Calculated properties

crystal & space group & system & experimental value & functional & ionization energy [eV] \\
\hline
beta-Sr$_{2}$GeN$_{2}$ & - & (110) facet, 4.8 Å film & - & DFT-r2SCAN & 2.86 \\
Tl2HgSe2 & Pbam & (010) surface, 11.4 Å film & - & DFT-r2SCAN & 5.31 \\
Bi$_{2}$Se$_{3}$ & P2$_{1}$/m & (100) facet, 7.2 Å film & - & DFT-r2SCAN & 5.85 \\
MgSiPAs & Cc & (010) surface, 8.3 Å film & - & mTASK & 5.38 \\
MoTe$_{2}$ & P$\bar{6}$m2 & nanosheet, 2 layers & MoTe2 (P63/mmc): ionisation energy 4.9 eV ((0001) face, photoemission) & revTPSS & 4.97 \\
K$_{2}$MgH$_{3}$F & Immm & (100) facet, 9.9 Å film & - & r²SCAN+D4 & 4.36 \\
NaTaOCl$_{4}$ & - & neutral Ta-site vacancy in a sheet, 28-atom cell & - & DFT-r2SCAN & 7.84 \\
Ga$_{2}$S$_{3}$ & Cmc2$_{1}$ & nanosheet, 2 layers & - & mBEEF & 7.19 \\
RbMnVBr$_{6}$ & P312 & (11$\bar{2}$0) facet, 10.0 Å film & - & DFT-r2SCAN & 6.22 \\
CaHgO$_{2}$ & R$\bar{3}$m & (11$\bar{2}$0) facet, 3.6 Å film & - & DFT-HSE06 & 6.60 \\
Fr2NaInF6 & Fm-3m & (110) surface, 9.5 Å film & - & DFT-HSE06 & 8.90 \\
Pd$_{3}$Zn$_{2}$O$_{8}$ & C2/m & (100) facet, 9.4 Å film & - & HISS & 8.69 \\